At the r2SCAN+rVV10 on rescaled r2SCAN geometries level, I migration by the interstitial mechanism in TiAl3 (I4/mmm) (at rest I takes a site of Al and pushes that atom out) (remark: not checked against measurements; the lowest interstitial has a host atom off its site, which may take a high barrier to reach; a lower, broken-up form of the interstitial isn't counted; the small cell strains the saddle, raising its energy; a lower path may have been missed; reaching this path from the most stable site may cost more) shows a migration barrier for diffusion within the (001) plane (without zero-point energy) of 2.35 eV and a migration barrier for diffusion within the (001) plane (with zero-point energy from r2SCAN) of 2.34 eV.

At the RPBE on rescaled r2SCAN geometries level, Ar diffusing interstitially in ruthenium metal (Ru) (#194) (remark: not checked against measurements; the small cell strains the interstitial, raising its energy; the small cell strains the saddle, raising its energy) shows a migration barrier for diffusion within the (001) plane (without zero-point energy) of 0.81 eV and a migration barrier for diffusion within the (001) plane (with zero-point energy from r2SCAN) of 0.79 eV.

At the r²SCAN level, N migration by the interstitial mechanism in Ta2C (P-3m1) (remark: not checked against measurements) shows a migration barrier for diffusion within the (001) plane (without zero-point energy) of 2.52 eV and a migration barrier for diffusion within the (001) plane (with zero-point energy) of 2.52 eV.

According to RPBE on rescaled r2SCAN geometries, S diffusing interstitially in TiAlN2 (#141) (at rest S takes a site of N and pushes that atom out) (remark: not checked against measurements; the small cell strains the interstitial, raising its energy; the small cell strains the saddle, raising its energy; a lower path may have been missed; by separate channels that join only at a higher energy) has a migration barrier for diffusion within the (001) plane (without zero-point energy) of 3.19 eV and a migration barrier for diffusion within the (001) plane (with zero-point energy from r2SCAN) of 3.19 eV.

At the PBEsol on rescaled r2SCAN geometries level, P migration by the interstitial mechanism in TaN (P-6m2) (at rest P takes a site of N and pushes that atom out) (remark: not checked against measurements; the small cell strains the interstitial, raising its energy; the small cell strains the saddle, raising its energy; a lower path may have been missed) shows a migration barrier for diffusion within the (001) plane (without zero-point energy) of 3.46 eV and a migration barrier for diffusion within the (001) plane (with zero-point energy from r2SCAN) of 3.43 eV.

According to r2SCAN+rVV10 on rescaled r2SCAN geometries, Cl diffusing interstitially in tungsten semicarbide (W2C) (#162) (remark: not checked against measurements; reaching this path from the most stable site may cost more; by separate channels that join only at a higher energy) has a migration barrier for diffusion within the (001) plane (without zero-point energy) of 1.28 eV and a migration barrier for diffusion within the (001) plane (with zero-point energy from r2SCAN) of 1.27 eV.

At the r²SCAN level, Cl diffusing interstitially in dipalladium silicide (Pd2Si) (#189) (on the way Cl takes a site of Pd and pushes that atom out) (remark: not checked against measurements; the whole cell distorts at a saddle, so it may depend much on the cell's size; the small cell strains the saddle, raising its energy; the barrier within one plane is at rougher settings; one hop wasn't confirmed by a DFT saddle, so a barrier may be higher; a lower path may have been missed) shows a migration barrier for diffusion within the (001) plane (without zero-point energy) of 2.11 eV and a migration barrier for diffusion within the (001) plane (with zero-point energy) of 2.11 eV.

At the r2SCAN+rVV10 on rescaled r2SCAN geometries level, O diffusing interstitially in Ti2AlN (#194) (remark: not checked against measurements) shows a migration barrier for diffusion within the (001) plane (without zero-point energy) of 1.71 eV and a migration barrier for diffusion within the (001) plane (with zero-point energy from r2SCAN) of 1.69 eV.

At the r²SCAN level, H migration by the interstitial mechanism in MoSi2 (I4/mmm) (remark: not checked against measurements) shows a migration barrier for diffusion within the (001) plane (without zero-point energy) of 0.36 eV and a migration barrier for diffusion within the (001) plane (with zero-point energy) of 0.36 eV.

According to r²SCAN, C diffusing interstitially in hafnium diboride (HfB2) (#191) (remark: not checked against measurements) has a migration barrier for diffusion within the (001) plane (without zero-point energy) of 1.35 eV and a migration barrier for diffusion within the (001) plane (with zero-point energy) of 1.29 eV.